First-principles data

Ni⁺ + PF₃⁻ ion-pair channel in electron collisions with gas-phase Ni(PF₃) | B2GP-PLYP-D3(BJ)//ωB97X-D3(BJ) (remark: not checked against measurements) | thermochemical threshold Eth(0 K): 10.43 eV
CH3F adsorbed on bare W(110), coverage 0.88 per nm², intact | rev-vdW-DF2 | length of the shortest adsorbate-to-surface F-W bond: 2.42 Å